Calculations on Ba2IrAgC (P4/mmm) with r2SCAN meta-GGA yield a reflectivity at 450 nm of 42 %, a reflectivity at 550 nm of 47 %, a reflectivity at 633 nm of 52 % and a reflectivity at 650 nm of 52 %. Calculations on Y5Ir4Zn (P4/mmm) with r2SCAN meta-GGA yield a reflectivity at 450 nm of 34 %, a reflectivity at 550 nm of 50 %, a reflectivity at 633 nm of 65 % and a reflectivity at 650 nm of 67 %. With r2SCAN meta-GGA, we obtain for Ba6PdAg5 (Cmmm) a reflectivity at 450 nm of 48 %, a reflectivity at 550 nm of 43 %, a reflectivity at 633 nm of 36 % and a reflectivity at 650 nm of 34 %. Calculations on Sr2PdCuSb2 (P-6m2) with r2SCAN+rVV10 yield a reflectivity at 450 nm of 41 %, a reflectivity at 550 nm of 41 %, a reflectivity at 633 nm of 39 % and a reflectivity at 650 nm of 37 %. Calculations on SrMg2Ag2 (I4/mmm) with r2SCAN meta-GGA yield a reflectivity at 450 nm of 79 %, a reflectivity at 550 nm of 85 %, a reflectivity at 633 nm of 87 % and a reflectivity at 650 nm of 87 %. Calculations on YNiRuGe2 (I-4m2) with r2SCAN meta-GGA yield a reflectivity at 450 nm of 43 %, a reflectivity at 550 nm of 41 %, a reflectivity at 633 nm of 52 % and a reflectivity at 650 nm of 55 %. With r2SCAN meta-GGA, we obtain for Ba2AgZn2 (Amm2) a reflectivity at 450 nm of 62 %, a reflectivity at 550 nm of 60 %, a reflectivity at 633 nm of 57 % and a reflectivity at 650 nm of 57 %. With r2SCAN meta-GGA, we obtain for Ca6Si2ON (Fm-3m) a reflectivity at 450 nm of 30 %, a reflectivity at 550 nm of 27 %, a reflectivity at 633 nm of 23 % and a reflectivity at 650 nm of 22 %. With r2SCAN meta-GGA, we obtain for Sr2NiPt (Amm2) a reflectivity at 450 nm of 43 %, a reflectivity at 550 nm of 41 %, a reflectivity at 633 nm of 42 % and a reflectivity at 650 nm of 42 %. Calculations on K3Mg20In14 (Pm-3m) with r2SCAN meta-GGA yield a reflectivity at 450 nm of 73 %, a reflectivity at 550 nm of 72 %, a reflectivity at 633 nm of 67 % and a reflectivity at 650 nm of 66 %. Calculations on Ca2BiO4 (Pbam) with r2SCAN meta-GGA yield a reflectivity at 450 nm of 20 %, a reflectivity at 550 nm of 16 %, a reflectivity at 633 nm of 13 % and a reflectivity at 650 nm of 13 %. With r2SCAN+rVV10, we obtain for YTeSe (Immm) a reflectivity at 450 nm of 23 %, a reflectivity at 550 nm of 36 %, a reflectivity at 633 nm of 43 % and a reflectivity at 650 nm of 43 %.